{"compound": "CdZn3Se3Te", "space_group": "Cm", "method": "HSE", "mean atomic volume [Å^3/atom]": 26.0}
{"compound": "Cu2MgGeSe4", "space_group": "I-4", "method": "GGA-PBEsol", "remark": "without LO-TO splitting", "highest-frequency Γ mode without LO–TO splitting [cm^-1]": 288}
{"compound": "CuSe (copper(II) selenide)", "space_group": "Pmmn", "method": "LAK", "electronic DOS in a window of about ±0.2 eV centered on the Fermi energy [states/eV per atom]": 0.448}
{"compound": "TiCoNi", "space_group": "Imma", "method": "r²SCAN", "remark": "doubtful", "electronic DOS in a window of about ±0.4 eV centered on the Fermi energy [states/eV per atom]": 1.049, "spin polarization near the Fermi level [%]": -32.82, "maximum zone-centre phonon frequency ω_max of the modelled cell [cm^-1]": 393.8, "largest on-site spin moment [μB]": 1.463}